{"formula": "amorphous HfO2 with 6.7 OH per nm²", "case": "surface Hf atom (bonded to 7 O; 2.6 Å below the adsorbate-free surface's top heavy atom) beside intact adsorbed Zr(NMe2)4, coverage 0.84 per nm²", "xc": "HSE06 ΔSCF on r2SCAN+rVV10 geometries", "remark": "its lab check passed, but had no case like this; one small patch, and a learned potential made the glass; at best metastable, as a reacted form is lower; a bond of the surface opens; less sure for a transition metal in a compound", "core-level Hf 4f7/2 binding-energy shift (relative to the substrate's own line) [eV]": 0.64}
{"formula": "aqueous-phase silicon–oxygen bond cleavage by HF in hydrogen silsesquioxane modeled as the SiH(OH)2–OSiH3 cluster", "case": "1 M etchant, 3 more waters treated explicitly, associative channel", "xc": "ωB97M-V/SMD//B3LYP-D4", "remark": "this method missed its lab check", "Gibbs energy barrier at 25 °C (largest rise from the reactants or any minimum reached first) [kJ/mol]": 53.9, "log10 of the Eyring rate per bond in s⁻¹ (25 °C, 1 mol/L of etchant)": 3.3, "log10 of the second-order Eyring rate constant per bond in L mol⁻¹ s⁻¹ (25 °C, dilute limit)": 3.3}
{"formula": "amorphous InGaZnO4 (a-InGaZnO4)", "case": "Ga atom (bonded to 4 O at 1.82 to 1.94 Å), pristine, quenched model 4", "xc": "r2SCAN with semicore states", "remark": "such values missed their lab check; a learned potential made the glass", "quadrupole coupling C_Q of ⁷¹Ga [MHz]": 26.8}
{"formula": "gas-phase reaction Mo(CO)5 + cyclo[NHSiH2NHSiH2] → MoH(cyclo[NSiH2NHSiH2])(CO)5", "case": "second reactant: a molecular model of a silazane ring of two Si; surface modeled: silicon nitride", "xc": "r2SCAN-D4//ωB97X-D3(BJ)", "remark": "not checked against measurements; a structure keeps a stray imaginary mode", "reaction enthalpy at 298 K [kJ/mol]": 28.7}
{"formula": "gas-phase ligand exchange between AlCl3 and AlI3 to form AlCl2I and AlClI2", "xc": "ωB97X-D3(BJ)", "reaction entropy at 298 K and 1 bar [J/(mol K)]": 20.9, "zero-point contribution to the reaction enthalpy [kJ/mol]": 0.0}
{"formula": "non-crystalline HfSiO4", "case": "reaction Si-O + H2 → Si-H + H-O of one molecule with one Si-O bond, at one 1.65 Å bond picked as typical, with the attacked Si bonded to 4 O, and the leaving O to 1 Si and 2 Hf at angles of 95° and 127° to the bond, before the molecule comes", "xc": "r2SCAN+rVV10", "remark": "a learned potential made the glass", "Bader charge of the attacked Si [e]": 3.23, "Bader charge of the leaving O [e]": -1.50}
{"formula": "Ge(100)-(2×1) surface made up of H–Ge–Ge–SH dimers with all SH groups on one side of the row", "case": "band of the Ge-H stretch of GeH bonded to three Ge (4 modes per cell), 1.3 nm² supercell", "xc": "r2SCAN+rVV10", "harmonic wavenumber (intensity-weighted mean) [cm-1]": 2072, "anharmonic wavenumber (Morse estimate) [cm-1]": 1991, "harmonic wavenumber with D in place of H [cm-1]": 1475}
{"formula": "cleavage of the Si–O bond by aqueous H2F3⁻ in the Si(OH)F2-OSiH3 cluster model of SiO2", "case": "1 M etchant, 3 more waters treated explicitly, associative channel", "xc": "PBE0-D3(BJ)/SMD//B3LYP-D4", "remark": "this method missed its lab check; in ωB97M-V/SMD it lies below a neighboring minimum, so is no barrier from that side", "Gibbs energy of the fourth transition state relative to the separated reactants (H transfer, 25 °C) [kJ/mol]": -11.0}
{"formula": "a-In–Ga–Zn–O with cation ratio In:Ga:Zn = 1:1:2", "case": "Zn atom (bonded to 4 O; 3.26 Å from the defect) at interstitial H (charge -1; as H on metal; nearest metals In at 1.8 Å, In at 1.9 Å, Zn at 2.2 Å, Zn at 2.9 Å and Zn at 3.2 Å)", "xc": "LAK on r2SCAN geometries", "remark": "such values missed their lab check; a learned potential made the glass; usually not the lowest form at this charge; includes a lasting rearrangement of the glass", "quadrupole coupling C_Q of ⁶⁷Zn [MHz]": 20.4}
{"formula": "cubic W", "sg": "#229", "case": "shear plane (112), shear direction [-1-11], remaining stresses zero", "xc": "r²SCAN", "stiffness of the softest long-wavelength acoustic wave (at 17.5% shear strain) [GPa]": 4.8}
{"formula": "zinc blende SiGe", "case": "pair made of an interstitial hydrogen atom and a tin atom occupying a germanium lattice site, ordered alloy, charge state -1, C_3v symmetry", "xc": "RPBE at r2SCAN's lattice", "remark": "the cell may be too small", "bond length H-Si (at the defect, 64-site cell, one k-point) [Å]": 1.607}
{"formula": "silyl-transfer reaction RhCl(PF3)2 + SiH4 → Rh(SiH3)(PF3)2 + HCl in the gas phase", "xc": "ωB97M-V//ωB97X-D3(BJ)", "remark": "not checked against measurements", "reaction enthalpy at 298 K [kJ/mol]": 39.5, "Gibbs energy of reaction at 100 °C and 1 bar [kJ/mol]": 37.2, "Gibbs energy of reaction at 200 °C and 1 bar [kJ/mol]": 36.1, "Gibbs energy of reaction at 300 °C and 1 bar [kJ/mol]": 34.9, "Gibbs energy of reaction at 400 °C and 1 bar [kJ/mol]": 33.5}